Computed values

We ran r²SCAN+rVV10 on an F atom (bonded to 3 Ti of the surface) of reacted MoF6 (split into F4MoO (with O from the slab, on O and Ti) and 2 × F (on Ti)) on pristine rutile TiO2(110) (at a coverage of 0.87/nm²) (remark: other products may be lower) and found that its shortest bond length F-Ti (to the surface) is 2.06 Å, its longest bond length F-Ti (to the surface) is 2.13 Å and its height above the adsorbate-free surface's top heavy atom is -1.3 Å.
When interstitial hydrogen close to the interface between SiO2 and GaN(1-100) (host a-SiO2, depth from interface 1: 3.3 Å, bonded neighbors: 1 O at q = +1, 1 Si at q = -1) is calculated with DFT-HSE06 (remark: one site in one model; a metastable level; this method missed its lab check), the transition level above valence band of GaN (0/-1) is 1.61 eV, the transition level below conduction band of GaN (0/-1) is 1.61 eV, the transition level above valence band of amorphous SiO2 (0/-1) is 2.60 eV and the transition level below conduction band of amorphous SiO2 (0/-1) is 4.87 eV.
We ran DFT-PBEsol on the band of the O-H stretch of OH bonded to Ga and In (one mode per cell) at the reacting site before the step O-H* + O-AlMe2* → (O)2AlMe* + CH4 (earlier: AlMe3 monomer binds at O-H and loses Me as CH4) on amorphous InGaZnO4 with a surface OH density of 6.9 nm⁻² (1.2 nm² surface cell) (remark: one small patch, and a learned potential made the glass) and found that its mean length of the stretching bonds is 0.974 Å.
When a Cd vacancy in CdTe (ground-state configuration in each charge state) is calculated with DFT-HSE06 (remark: not checked against measurements), the isotropic principal value of the elastic dipole (positive if it expands the crystal) (charge -2, Fermi level at the valence band top) is -7.1 eV.
When a Ga atom (bonded to 4 O; 3.32 Å from the defect) at interstitial H (charge -1; as a hydroxyl; nearest metals Zn at 2.7 Å, In at 2.7 Å, In at 3.1 Å, Zn at 3.2 Å and Ga at 3.3 Å) in In-Ga-Zn oxide (amorphous, 1:4:1 metal atomic ratio) is calculated with DFT-r2SCAN (remark: not checked against measurements; a learned potential made the glass; metals trap two of the electrons, and in HSE06 such forms are almost never as stable as charge +1; without the cell's charged background, about 0.2 eV higher per unit of positive charge; with the core hole its sign may differ), the initial-state Ga 1s binding-energy shift (relative to its element's mean in the defect-free film) is -0.10 eV and the initial-state Ga 1s binding-energy shift (relative to the same atom without the defect) is 0.10 eV.
When the aqueous cleavage of the Mo-O bond of MoO2(OH)-OMoO2OH (a cluster model of MoO3) by acid hydrolysis with H3O⁺ (1 further explicit water, etchant at 1 mol/L, hydrolysis) is calculated with LC-ωPBE-D3(BJ)/SMD//B3LYP-D4 (remark: this method missed its lab check; includes the metal's uptake of water; the metal may hold too few waters; with so few waters the separated reactants lie too high, so the etchant seems too reactive; forms with a further bridge, which can be much lower, were left out), the Gibbs energy of the reactant complex relative to the separated reactants (25 °C) is 14.7 kJ/mol and the Gibbs energy of the product complex relative to the separated reactants (25 °C) is 53.5 kJ/mol.
We ran PBEsol on rescaled r²SCAN geometries on an excess nitrogen atom in a-TiN (average over simulation cells, zero-point energy not included) (remark: not checked against measurements; a most stable site has a host atom moved to another place, and a lower one may have been missed; exchange with the host's own atoms wasn't searched, and may be easier; for H in metallic glasses such barriers are mostly above the measured ones; a learned potential made the glass) and found that its activation energy of diffusion is 3.28 eV.
We ran r²SCAN+rVV10//rev-vdW-DF2 on the reaction CH3C* → CH2C* + H* on Al-terminated D023-ZrAl3(110) (remark: the same calculation in rev-vdW-DF2 missed its lab check) and found that its activation barrier from the adsorbed reactant is 0.69 eV.
When atomic I adsorbed on Si-terminated MnP-type RhSi(011) (axes b < a < c) precovered with 4.4 PF3 per nm² (supercell area of 1.58 nm²) is calculated with optB88-vdW//rev-vdW-DF2 (remark: the same calculation in rev-vdW-DF2 missed its lab check on clean surfaces), the adsorption energy (negative if bound) is -2.22 eV and the change in adsorption energy from the clean surface (positive if weaker) is 0.32 eV.
When (Zn, Mo)-codoped t-ZrO2 (P42/nmc) with dopants on 3.12% and 3.12% of cation sites, respectively (stress-free, Zr30ZnMoO64 SQS supercell, one configuration) is calculated with DFT-PBEsol (remark: the same calculation in r2SCAN+rVV10 missed its lab check), the energy relative to the polar Pca21 phase is 8.3 meV per formula unit.
When the reaction Ni(acac)2* → Ni(acac)* + acac* on Al/Ni-terminated NiAl(110) precovered with 11.0 H per nm² (1.64 nm² cell, acac: acetylacetonate) is calculated with harmonic transition-state theory on RPBE//rev-vdW-DF2 (remark: the saddle has no imaginary mode on a rigid slab; DFT didn't follow the whole path; the saddle is mainly another motion than the bond's breaking; may be too fast, as any rise to the separated fragments isn't counted; the reactant is unbound in this method, so this means little), the log10 of the forward rate constant in s⁻¹ (200 °C) is 8.9, the log10 of the forward rate constant in s⁻¹ (300 °C) is 9.7 and the log10 of the forward rate constant in s⁻¹ (400 °C) is 10.2.
We ran HSE06-D3(BJ)//r²SCAN+rVV10 with a CCSD(T) cluster correction on the etch step (*O)3Si(SH) + HF(g) + H2O(g) → (*O)3SiF + H2O(g) + H2S(g) (HF replacing SH, with H2O as the proton's relay) on hydroxylated α-cristobalite SiO2(101) (4.9 OH/nm², single silanols) (cell area 1.63 nm²) (remark: r2SCAN+rVV10 missed its lab check on barriers) and found that its activation barrier (from the adsorbed state) is 1.51 eV.